Calculated properties

C₆H₆O₈N₄ (space group No. 2)
functional: r2SCAN+rVV10
magnetization M: 0.0 μB per atom

LaNiCd (space group P-62m)
functional: DFT-PBEsol
magnetization M: 0.0 μB per atom

cubic BAs
functional: DFT (r2SCAN)
G-modulus: 137 GPa
tensile modulus: 310 GPa
experimental value: shear modulus = 128 GPa (cubic), Young's modulus = 388 GPa (cubic, single crystal)

Fe₅Ni₇(3 1 2̄) surface (space group No. 12)
functional: DFT (r2SCAN)
γ_surf: 2.2 J m-2